the transfer of one nitrogen atom from adsorbed MoNI to the Mo/N-terminated β-Mo2N(001) surface to leave adsorbed MoI was studied in rev-vdW-DF2 (remark: the barrier may be far too high, as the path may not begin at the reactant's lowest pose), where its Mo-N bond length in the transition state (breaking bond) equals 2.55 Å, its abs(ν_imag) at the TS, rigid slab equals 123 cm^-1, its net adsorbate charge at the transition state from Bader analysis equals -1.10 e and its ZPE difference between transition state and initial state equals -0.04 eV.
Within ωB97M-V//ωB97X-D3(BJ), the gas-phase dissociation SiI(OMe)2 → Si(OMe)2 + I (remark: not checked against measurements) is found to have a BDE at 0 K of 1.10 eV.